DFT results

Si dangling bond back-bonded to three Si atoms near the interface of a Si(001)/SiO2/La-doped HfO2 stack, 0.7 Å inside the Si from interface 1, where its top (001) surface meets SiO2 / r²SCAN (remark: one site in one model; one charge is only metastable; the same calculation in HSE06 failed its lab check) / Fermi energy relative to the Si VBM at which charge states +1 and 0 are equally stable -0.12 eV
O vacancy with added H near the HfO2/Si(001) interface, 0.3 Å into the amorphous HfO2 from interface 1, the upper (001) face of Si against HfO2 / TASK (remark: one site in one model; a metastable level in HSE06; the same calculation in HSE06 missed its lab check) / Fermi energy relative to the Si VBM at which charge states 0 and -1 are equally stable 0.46 eV
interstitial H near the interface of SiO2 on Si(001) (model 2), 0.4 Å into the Si from interface 2, bonded to 2 Si at charge +1, bonded to 1 Si at charge -1 / HSE06 (remark: one site in one model; a metastable level; this method missed its lab check) / Fermi energy relative to the Si VBM at which charge states 0 and -1 are equally stable 0.79 eV / separation of the Si conduction-band bottom from the 0/-1 charge-state transition level, E_CBM − ε 0.34 eV / Fermi level above the amorphous SiO2 VBM at which charge states 0 and -1 have equal formation energy 4.52 eV / EC − Et (0/-1, a-SiO2) 2.95 eV
near-interface regular Si-Si bond in Si4O5N2 on Si(001), 1.0 Å on the Si side of interface 1, site with 1 O and 3 Si bonded neighbours / HSE06 (remark: one site in one model; one charge is only metastable; this method missed its lab check) / Fermi energy relative to the Si VBM at which charge states +2 and 0 are equally stable -0.66 eV / separation of the Si conduction-band bottom from the +2/0 charge-state transition level, E_CBM − ε 1.79 eV / Fermi level above the amorphous Si4O5N2 VBM at which charge states +2 and 0 have equal formation energy 1.83 eV / EC − Et (+2/0, a-Si4O5N2) 4.17 eV
vacant N site near the junction of Si3N4 with the (111) surface of Si, z = 5.1 Å into a-Si3N4 (z = 0 at interface 2), bonding neighbors: 3 Si / TASK (remark: one site in one model; not converged with the cell's size; the same calculation in HSE06 missed its lab check) / Fermi energy relative to the Si VBM at which charge states +1 and -1 are equally stable 0.94 eV
Si dangling bond (backed by two Si and one O) with P in place of the Si near the interface of Al2O3 on Si(001), 0.6 Å inside the Si from interface 1, where its top (001) surface meets Al2O3 / TASK (remark: one site in one model; the defect moves or rebonds away from this site; the same calculation in HSE06 missed its lab check) / Fermi energy relative to the Si VBM at which charge states -1 and -2 are equally stable 0.41 eV
interstitial H near the interface of Si2N2O on Si(001), 4.5 Å into the amorphous Si2N2O from interface 2, bonded to 1 N at charge +1, bonded to 2 Si at charge -1 / HISS (remark: one site in one model; a metastable level in HSE06; the same calculation in HSE06 missed its lab check) / Fermi energy relative to the Si VBM at which charge states 0 and -1 are equally stable 0.12 eV
silicon dangling bond with three silicon back bonds near the interface of Hf0.5Zr0.5O2 on SiO2/Si(001), 0.7 Å into the silicon from its lower (001) interface with SiO2 (interface 4) / HSE06 (remark: one site in one model; this method failed its lab check) / Fermi energy relative to the Si VBM at which charge states 0 and -1 are equally stable 0.78 eV / separation of the Si conduction-band bottom from the 0/-1 charge-state transition level, E_CBM − ε 0.35 eV / Fermi level above the amorphous Hf0.5Zr0.5O2 VBM at which charge states 0 and -1 have equal formation energy 4.07 eV / EC − Et (0/-1, a-Hf0.5Zr0.5O2) 1.24 eV / Fermi level above the amorphous SiO2 VBM at which charge states 0 and -1 have equal formation energy 4.55 eV / EC − Et (0/-1, a-SiO2) 2.92 eV